aqueous [In(C2H4NO2)(OH)(H2O)3]⁺, octahedral, singlet, ligand bound by 1 amine N and 1 carboxyl O; ligand, in any protonation state: glycinate
functional: B3LYP-D4/C-PCM with 12 explicit outer waters
mean bond length from In to the ligand's carboxyl O: 2.204 Å
mean bond length from In to the ligand's amine N: 2.256 Å
mean bond length from In to hydroxide: 2.107 Å
mean bond length from In to water: 2.244 Å
number of hydrogen bonds donated to the outer waters: 7
number of hydrogen bonds accepted from the outer waters: 5

aqueous-phase [In(C3H2O4)(OH)(H2O)3], octahedral, singlet, ligand bound by 2 carboxyl O; ligand, in any protonation state: malonate
functional: B3LYP-D4/C-PCM with 12 explicit outer waters
mean bond length from In to the ligand's carboxyl O: 2.175 Å
mean bond length from In to hydroxide: 2.109 Å
mean bond length from In to water: 2.228 Å
number of hydrogen bonds donated to the outer waters: 6
number of hydrogen bonds accepted from the outer waters: 6

dication [In(C5H10NO2S)(H2O)4]²⁺ in water, pentagonal bipyramidal, singlet, ligand bound by 1 amine N, 1 carboxyl O and 1 thioether S; ligand, in any protonation state: L-methioninate
functional: B3LYP-D4/C-PCM with 12 explicit outer waters
mean bond length from In to the ligand's carboxyl O: 2.271 Å
mean bond length from In to the ligand's amine N: 2.305 Å
mean bond length from In to the ligand's thioether S: 2.706 Å
mean bond length from In to water: 2.266 Å
number of hydrogen bonds donated to the outer waters: 9
number of hydrogen bonds accepted from the outer waters: 3

[In(C2O4)3]³⁻(aq), octahedral, singlet, ligand bound by 6 carboxyl O; ligand, in any protonation state: oxalate
functional: B3LYP-D4/C-PCM with 12 explicit outer waters
mean bond length from In to the ligand's carboxyl O: 2.182 Å
number of hydrogen bonds donated to the outer waters: 0.00
number of hydrogen bonds accepted from the outer waters: 10